Computed values

1. Mn3Pd (P-6m2): PET-OMat-S (machine-learned potential) bulk modulus 30 GPa
2. Au3Ag5 (Pm), -1% [100] uniaxial strain: SevenNet-l3i5 (machine-learned potential) energy relative to the unstrained structure 0.349 meV per atom, axial stress under uniaxial loading (tensile positive) -0.618 GPa
3. HgSnSeTe (Ima2), 3 GPa: BLYP calculated energy gap 0.00 eV
4. GeSi3 (Pmn21), +1.5% biaxial strain in the (010) plane: HSE06@PBE calculated energy gap 1.01 eV